| Crystal | System | Theory | Kinetic energy of AlF along the surface normal at t = 7.27 fs [eV] | Kinetic energy of AlF along the surface normal at t = 15.98 fs [eV] | Kinetic energy of AlF along the surface normal at t = 24.77 fs [eV] | Kinetic energy of AlF along the surface normal at t = 36.08 fs [eV] | Kinetic energy of AlF along the surface normal at t = 47.72 fs [eV] | Kinetic energy of AlF along the surface normal at t = 59.19 fs [eV] |
|---|---|---|---|---|---|---|---|---|
| aluminum (100) (clean starting surface, added fluorine coverage 12.6 nm⁻²) | recoil ejection of AlF from the surface, kick along the outward normal to the group AlF as a whole with ligands that it shared with its neighbours, which has 5 Al-F, 2 Al-Al and 1 F-Al bonds to the surface and whose Al lies 1.16 Å below the highest atom, 1.27 nm² cell at 0 K, one trajectory after a recoil of 13.35 eV | r²SCAN molecular dynamics | 10.88 | 7.10 | 5.67 | 4.78 | 4.31 | 3.87 |